Simulation summary

BaHf2S4 (space group P21/m, monoclinic)
functional: DFT-r2SCAN
calculated density: 5.98 g/cm3
formation energy ΔEcp relative to the most competing phases: 50 meV/atom
cohesive energy Ec: 5.76 eV atom⁻¹
electronic DOS g(EF): 0.35 per eV per atom

Zr2O (space group I41/amd, tetragonal)
functional: DFT-r2SCAN
calculated density: 6.89 g/cm3
formation energy ΔEcp relative to the most competing phases: 80 meV/atom
cohesive energy Ec: 6.65 eV atom⁻¹
electronic DOS g(EF): 0.33 per eV per atom

GaAlO3 (space group R-3, rhombohedral)
functional: DFT-r2SCAN
calculated density: 5.30 g/cm3
formation energy ΔEcp relative to the most competing phases: 13 meV/atom
cohesive energy Ec: 5.68 eV atom⁻¹

Sr2CoSb2 (space group I-42d, tetragonal)
functional: r2SCAN+rVV10
calculated density: 5.24 g/cm3
formation energy ΔEcp relative to the most competing phases: 168 meV/atom
cohesive energy Ec: 3.64 eV atom⁻¹

Al2B7C8N3 (space group Amm2, orthorhombic)
functional: DFT-r2SCAN
calculated density: 2.06 g/cm3
cohesive energy Ec: 6.61 eV atom⁻¹

FeNi2Cu (space group P4/mmm, tetragonal)
functional: DFT-r2SCAN
calculated density: 8.83 g/cm3
formation energy ΔEcp relative to the most competing phases: 74 meV/atom
cohesive energy Ec: 4.48 eV atom⁻¹
electronic DOS g(EF): 0.58 per eV per atom

KSc8Zr12C16S2Cl6 (space group C2/m, monoclinic)
functional: DFT-r2SCAN
calculated density: 4.36 g/cm3
formation energy ΔEcp relative to the most competing phases: 64 meV/atom
cohesive energy Ec: 6.58 eV atom⁻¹
electronic DOS g(EF): 0.13 per eV per atom

BaCu4AsS2 (space group P4/mmm, tetragonal)
functional: DFT-r2SCAN
calculated density: 6.25 g/cm3
formation energy ΔEcp relative to the most competing phases: 40 meV/atom
cohesive energy Ec: 3.97 eV atom⁻¹
electronic DOS g(EF): 0.15 per eV per atom